Relaxed structures from a DFT study of Ga on As's site next to N on As's site in GaAs (F-43m)

They can include metastable forms, forms that only their symmetry keeps from distorting, and reference structures, such as a clean host or a free molecule. Many lattices were held, and may come from another functional. Learned potentials proposed many of the starting structures, and made any amorphous part.

A supercell with the defect (30 As, 33 Ga and 1 N atoms, charge -2), relaxed in r2SCAN:
64
Lattice="0 0 -11.3358 11.3362 0 0 0 -11.3362 0" pbc="T T T"
Ga 2.814 -8.494 -11.334
As 1.412 -9.943 -9.916
As 7.061 -9.912 -9.903
As 4.255 -7.085 -9.918
As 9.886 -7.095 -9.929
As 1.404 -4.242 -9.929
As 7.094 -4.248 -9.916
As 4.235 -1.421 -9.917
As 9.935 -1.418 -9.92
Ga 2.802 -11.32 -8.474
Ga 5.66 -8.506 -8.485
Ga 11.334 -8.528 -8.489
Ga 2.825 -5.669 -8.514
Ga 8.516 -5.644 -8.475
Ga 5.702 -2.828 -8.473
Ga 11.316 -2.834 -8.499
Ga 8.493 -0.007 -8.506
As 4.252 -9.934 -7.074
As 1.415 -7.089 -7.078
As 7.104 -7.091 -7.069
As 4.256 -4.253 -7.081
As 9.92 -9.99 -7.021
As 9.919 -4.19 -7.026
As 1.355 -1.423 -7.032
As 7.154 -1.422 -7.007
Ga 5.69 -11.313 -5.656
Ga 2.809 -8.546 -5.67
Ga 11.32 -5.659 -5.678
Ga 5.711 -5.639 -5.658
Ga 2.83 -2.827 -5.672
Ga 8.504 -8.527 -5.633
Ga 8.735 -2.635 -5.459
Ga 11.137 -0.224 -5.462
As 1.361 -9.974 -4.272
As 9.957 -7.091 -4.252
As 1.362 -4.195 -4.264
N 9.952 -1.473 -4.307
As 4.266 -1.422 -4.251
As 7.16 -10.016 -4.219
As 4.263 -7.096 -4.248
As 7.167 -4.19 -4.237
Ga 11.143 -2.623 -3.058
Ga 8.861 -0.19 -3.008
Ga 11.317 -8.555 -2.783
Ga 5.724 -8.536 -2.824
Ga 8.511 -5.691 -2.831
Ga 2.825 -5.631 -2.837
Ga 5.691 -2.832 -2.814
Ga 2.812 -0.005 -2.848
Ga 9.924 -9.968 -1.506
As 9.909 -4.177 -1.489
As 1.342 -1.407 -1.475
As 7.142 -1.394 -1.501
As 4.242 -9.925 -1.422
As 1.429 -7.059 -1.443
As 7.09 -7.085 -1.385
As 4.253 -4.236 -1.419
Ga 11.271 -11.271 -0.062
Ga 8.535 -8.621 -0.087
Ga 2.789 -2.821 -0.058
Ga 5.663 -5.658 -0.014
Ga 11.323 -5.65 -0.034
Ga 8.486 -2.805 -0.016
Ga 5.694 -0.006 -0.025

A supercell with the defect (30 As, 33 Ga and 1 N atoms, charge -2), relaxed in HSE06:
64
Lattice="0 0 -11.3358 11.3362 0 0 0 -11.3362 0" pbc="T T T"
Ga 2.815 -8.496 -11.334
As 1.414 -9.943 -9.913
As 7.061 -9.91 -9.9
As 4.254 -7.085 -9.918
As 9.886 -7.092 -9.928
As 1.403 -4.243 -9.929
As 7.095 -4.245 -9.916
As 4.236 -1.42 -9.917
As 9.935 -1.42 -9.917
Ga 2.801 -11.322 -8.471
Ga 5.66 -8.505 -8.484
Ga 11.332 -8.53 -8.489
Ga 2.827 -5.668 -8.513
Ga 8.516 -5.642 -8.473
Ga 5.703 -2.827 -8.471
Ga 11.318 -2.836 -8.498
Ga 8.495 -0.005 -8.504
As 4.251 -9.932 -7.075
As 1.415 -7.089 -7.081
As 7.104 -7.09 -7.069
As 4.256 -4.252 -7.081
As 9.921 -9.992 -7.018
As 9.92 -4.189 -7.025
As 1.354 -1.424 -7.029
As 7.155 -1.423 -7.006
Ga 5.687 -11.314 -5.658
Ga 2.807 -8.546 -5.67
Ga 11.324 -5.659 -5.678
Ga 5.711 -5.639 -5.658
Ga 2.83 -2.83 -5.669
Ga 8.503 -8.529 -5.631
Ga 8.738 -2.634 -5.458
Ga 11.133 -0.231 -5.459
As 1.359 -9.977 -4.275
As 9.955 -7.088 -4.255
As 1.36 -4.194 -4.261
N 9.952 -1.477 -4.309
As 4.264 -1.421 -4.251
As 7.157 -10.019 -4.22
As 4.261 -7.095 -4.249
As 7.166 -4.186 -4.239
Ga 11.139 -2.622 -3.062
Ga 8.865 -0.197 -3.017
Ga 5.721 -8.537 -2.826
Ga 11.322 -8.55 -2.787
Ga 8.51 -5.689 -2.832
Ga 2.828 -5.628 -2.835
Ga 5.69 -2.831 -2.814
Ga 2.81 -0.005 -2.847
Ga 9.922 -9.968 -1.508
As 9.911 -4.175 -1.491
As 1.343 -1.414 -1.478
As 7.143 -1.394 -1.504
As 4.241 -9.926 -1.422
As 1.433 -7.057 -1.444
As 7.085 -7.081 -1.388
As 4.254 -4.234 -1.417
Ga 11.277 -11.277 -0.058
Ga 8.531 -8.615 -0.083
Ga 2.79 -2.822 -0.055
Ga 5.663 -5.658 -0.011
Ga 11.324 -5.651 -0.036
Ga 8.488 -2.803 -0.016
Ga 5.697 -0.005 -0.026

A supercell with the defect (30 As, 33 Ga and 1 N atoms, charge -2), relaxed in PBEsol:
64
Lattice="0 0 -11.3358 11.3362 0 0 0 -11.3362 0" pbc="T T T"
Ga 2.812 -8.494 -11.333
As 1.405 -9.943 -9.919
As 7.059 -9.912 -9.904
As 4.255 -7.086 -9.918
As 9.881 -7.095 -9.933
As 1.4 -4.243 -9.933
As 7.094 -4.247 -9.916
As 4.232 -1.419 -9.918
As 9.933 -1.416 -9.922
Ga 2.798 -11.319 -8.473
Ga 5.659 -8.505 -8.482
Ga 11.334 -8.525 -8.488
Ga 2.826 -5.665 -8.516
Ga 8.513 -5.645 -8.471
Ga 5.703 -2.826 -8.471
Ga 11.314 -2.835 -8.501
Ga 8.493 -0.005 -8.503
As 4.253 -9.936 -7.073
As 1.416 -7.085 -7.08
As 7.106 -7.096 -7.064
As 4.257 -4.252 -7.081
As 9.923 -9.99 -7.02
As 9.918 -4.19 -7.026
As 1.353 -1.425 -7.032
As 7.155 -1.424 -7.003
Ga 5.692 -11.311 -5.651
Ga 2.809 -8.546 -5.673
Ga 11.321 -5.659 -5.677
Ga 5.712 -5.639 -5.657
Ga 2.831 -2.829 -5.669
Ga 8.504 -8.533 -5.624
Ga 8.738 -2.637 -5.456
Ga 11.133 -0.233 -5.464
As 1.354 -9.976 -4.28
As 1.361 -4.195 -4.26
N 9.953 -1.477 -4.311
As 7.171 -10.029 -4.203
As 4.264 -7.098 -4.248
As 9.959 -7.093 -4.248
As 7.168 -4.19 -4.234
As 4.266 -1.422 -4.249
Ga 11.14 -2.621 -3.063
Ga 8.889 -0.206 -3.02
Ga 2.808 -0.004 -2.851
Ga 11.327 -8.552 -2.787
Ga 5.727 -8.539 -2.823
Ga 8.51 -5.695 -2.829
Ga 2.833 -5.627 -2.835
Ga 5.694 -2.829 -2.811
Ga 9.923 -9.963 -1.516
As 9.902 -4.17 -1.493
As 1.332 -1.401 -1.477
As 7.148 -1.38 -1.509
As 4.238 -9.923 -1.425
As 1.431 -7.056 -1.444
As 7.094 -7.09 -1.38
As 4.257 -4.233 -1.415
Ga 11.263 -11.269 -0.062
Ga 8.538 -8.626 -0.082
Ga 2.786 -2.818 -0.06
Ga 5.664 -5.66 -0.012
Ga 11.317 -5.647 -0.04
Ga 8.479 -2.799 -0.016
Ga 5.691 -0.004 -0.028

A supercell with the defect (30 As, 33 Ga and 1 N atoms, charge -2), relaxed in RPBE:
64
Lattice="0 0 -11.3358 11.3362 0 0 0 -11.3362 0" pbc="T T T"
Ga 2.81 -8.493 -11.33
As 1.406 -9.944 -9.917
As 7.053 -9.912 -9.9
As 4.255 -7.084 -9.917
As 9.879 -7.098 -9.935
As 1.398 -4.245 -9.933
As 7.094 -4.246 -9.916
As 4.232 -1.423 -9.918
As 9.934 -1.416 -9.921
Ga 2.8 -11.322 -8.473
Ga 5.657 -8.501 -8.479
Ga 11.33 -8.524 -8.49
Ga 2.826 -5.663 -8.517
Ga 8.516 -5.645 -8.473
Ga 5.703 -2.824 -8.471
Ga 11.316 -2.835 -8.501
Ga 8.491 -0.006 -8.504
As 4.252 -9.935 -7.072
As 1.416 -7.085 -7.082
As 7.109 -7.096 -7.063
As 4.258 -4.254 -7.081
As 9.923 -9.988 -7.022
As 9.916 -4.191 -7.028
As 1.356 -1.422 -7.032
As 7.153 -1.426 -7.003
Ga 5.691 -11.31 -5.651
Ga 2.808 -8.542 -5.671
Ga 11.322 -5.659 -5.678
Ga 5.714 -5.64 -5.656
Ga 2.832 -2.83 -5.669
Ga 8.503 -8.535 -5.621
Ga 8.731 -2.644 -5.463
Ga 11.137 -0.226 -5.47
As 1.355 -9.975 -4.283
As 1.362 -4.196 -4.257
N 9.954 -1.481 -4.314
As 7.171 -10.032 -4.197
As 4.267 -7.099 -4.248
As 9.964 -7.096 -4.249
As 7.169 -4.193 -4.238
As 4.267 -1.422 -4.249
Ga 11.146 -2.626 -3.057
Ga 8.886 -0.206 -3.017
Ga 2.807 -0.004 -2.851
Ga 11.333 -8.551 -2.783
Ga 5.728 -8.539 -2.823
Ga 8.513 -5.698 -2.83
Ga 2.837 -5.625 -2.841
Ga 5.697 -2.828 -2.813
Ga 9.915 -9.958 -1.517
As 9.906 -4.171 -1.492
As 1.332 -1.404 -1.473
As 7.149 -1.373 -1.511
As 4.235 -9.921 -1.423
As 1.436 -7.052 -1.445
As 7.093 -7.088 -1.379
As 4.258 -4.23 -1.416
Ga 11.261 -11.265 -0.062
Ga 8.531 -8.628 -0.079
Ga 2.784 -2.818 -0.059
Ga 5.663 -5.657 -0.011
Ga 11.313 -5.651 -0.042
Ga 8.478 -2.797 -0.017
Ga 5.688 -0.006 -0.028
